Computed values

orthorhombic Nb3WTe8 (space group Imm2) / DFT (LDA) / heat of formation: -0.31 eV per atom
cubic TiCdLa2O6 (space group Fm-3m) / DFT-PBE (remark: doubtful: it includes the strain energy of another functional's geometry) / heat of formation: -2.64 eV per atom
rhombohedral Ga2MgSb2 (space group R-3m) / WC / heat of formation: -0.13 eV per atom
orthorhombic NiIrSi2 (space group Pmn21) / DFT-r2SCAN / heat of formation: -0.64 eV per atom